TiSn2S3Se3 (P3m1) by r2SCAN+D3(BJ)-ATM => ΔH_f -0.8 eV/atom
TaW2PtSe8 (P-6m2) by PET-OMat-S (machine-learned potential) (remark: doubtful: it includes the strain energy of another functional's geometry) => ΔH_f -0.4 eV/atom
ZrSSe (P3m1) by PBE+D3(BJ) => ΔH_f -1.5 eV/atom
K2CdSe2O6 (R-3m) by r2SCAN => ΔH_f -1.4 eV/atom
MoReS4 (P-6m2) by MACE-MPA-0 (machine-learned potential) (remark: doubtful: it includes the strain energy of another functional's geometry) => ΔH_f -0.6 eV/atom
MoNbSe4 (P-6m2) by PBE+D3(BJ) => ΔH_f -0.8 eV/atom
MoSeO6 (Pmn2_1) by PBE (remark: doubtful: it includes the strain energy of another functional's geometry) => ΔH_f -1.0 eV/atom
CO2 (P6_222) by r2SCAN => ΔH_f -0.7 eV/atom
Ga3PAs2 (P3m1) by PET-OMAD-S (machine-learned potential) => ΔH_f -0.3 eV/atom
PbZnTe2 (R3m) by PBE => ΔH_f -0.3 eV/atom
HfSSe (P3m1) by PET-MAD-S 1.6 (machine-learned potential) (remark: doubtful: it includes the strain energy of another functional's geometry) => ΔH_f -1.7 eV/atom
Sn4Pb4C5Ge3 (P3m1) by r2SCAN (remark: doubtful: it includes the strain energy of another functional's geometry) => ΔH_f 0.9 eV/atom